Task: estimate the LAK on r2SCAN geometries result for an O atom (bonded to 2 Ga and 1 Zn at 1.87 to 1.98 Å) in amorphous Ga-Zn oxide (Ga:Zn = 5:1) (defect-free, quenched sample 8) (remark: such values missed their lab check; a learned potential made the glass).
Answer: quadrupole coupling C_Q of ¹⁷O -2.62 MHz

Q: What does LAK on r2SCAN geometries give for an O atom (bonded to 2 In and 2 Ga at 1.87 to 2.43 Å) in non-crystalline In-Ga oxide of metal composition In:Ga = 1:5 (defect-free, quenched sample 7) (remark: such values missed their lab check; a learned potential made the glass)?
A: The quadrupole coupling C_Q of ¹⁷O is 2.20 MHz.

Task: estimate the DFT-r2SCAN result for an O atom (bonded to 2 In and 2 Zn; 3.08 Å from the defect) at interstitial H (charge -1; as a hydroxyl; nearest metals Zn at 2.3 Å, In at 2.6 Å, In at 2.6 Å, Zn at 2.9 Å and In at 3.0 Å) in a-InGaZnO (In:Ga:Zn = 4:1:1) (remark: such values missed their lab check; a learned potential made the glass; it may ionize in a larger cell; metals trap two of the electrons, and in HSE06 such forms are almost never as stable as charge +1).
Answer: quadrupole coupling C_Q of ¹⁷O -2.98 MHz and field-gradient asymmetry η 0.51

Task: estimate the LAK on r2SCAN geometries result for an O atom (bonded to 2 In and 1 Ga; to 2 In and 2 Ga without the defect; 3.47 Å from the defect) at interstitial H (charge +1; as a hydroxyl; nearest metals Ga at 2.4 Å, Ga at 2.5 Å, In at 2.6 Å, Ga at 2.9 Å and In at 3.3 Å) in non-crystalline In-Ga oxide of metal composition In:Ga = 1:2 (remark: such values missed their lab check; a learned potential made the glass; includes a lasting rearrangement of the glass).
Answer: quadrupole coupling C_Q of ¹⁷O 4.55 MHz

Q: What does DFT-r2SCAN give for an O atom (bonded to 2 Ga and 1 Zn; 3.91 Å from the defect) at interstitial H (charge -1; as H on metal; nearest metals Ga at 1.6 Å, Zn at 1.8 Å, Ga at 3.1 Å, In at 3.2 Å and Ga at 3.3 Å) in a-InGaZnO (In:Ga:Zn = 1:3:2) (remark: such values missed their lab check; a learned potential made the glass; usually not the lowest form at this charge)?
A: The quadrupole coupling C_Q of ¹⁷O is 5.92 MHz and the field-gradient asymmetry η is 0.25.

Q: What does HSE06 on r2SCAN geometries give for an O atom (bonded to 4 In; 2.38 Å from the defect) at an O vacancy (charge +2; the missing O was bonded to 4 In; nearest metals In at 2.1 Å, In at 2.2 Å, In at 2.4 Å, In at 2.7 Å and In at 3.2 Å) in non-crystalline In-Ga oxide of metal composition In:Ga = 2:1 (remark: such values missed their lab check; a learned potential made the glass)?
A: The quadrupole coupling C_Q of ¹⁷O is 1.76 MHz.

Q: What does r2SCAN with semicore states give for an O atom (bonded to 3 In and 1 Zn at 2.03 to 2.31 Å) in non-crystalline In-Zn oxide of metal composition In:Zn = 2:1 (defect-free, quenched sample 4) (remark: such values missed their lab check; a learned potential made the glass)?
A: The quadrupole coupling C_Q of ¹⁷O is 2.82 MHz.

Q: What does HSE06 on r2SCAN geometries give for an O atom (bonded to 3 In and 1 Ga; 3.12 Å from the defect) at interstitial H (charge +1; as a hydroxyl; nearest metals Ga at 2.2 Å, In at 2.6 Å, In at 3.0 Å, Ga at 3.1 Å and In at 3.2 Å) in amorphous In-Ga oxide (In:Ga = 3:1) (remark: such values missed their lab check; a learned potential made the glass)?
A: The quadrupole coupling C_Q of ¹⁷O is -2.14 MHz.